First-principles data

We ran HSE06-D3(BJ) on r2SCAN+rVV10 geometries on a 5-layer stack of WS2 in AbA CaC AbA CaC AcA stacking (stacking listed bottom to top, anions in uppercase) (remark: not checked against measurements) and found that its electrostatic potential step (vacuum above minus below) is 48.4 mV and its out-of-plane 2D polarization (positive upward) is 0.429 pC/m.

We ran r2SCAN + Kubo-Greenwood on PBEsol geometries on atomic site-swapping disorder in Ru2Al3 [No. 139] (S_LRO = 0.90, versus 1 for the ordered crystal and 0 for random site occupancy, static ions, orientational average) (remark: not checked against measurements; run without spin, though such a defect may be magnetic) and found that its residual resistivity is 208 μΩ cm.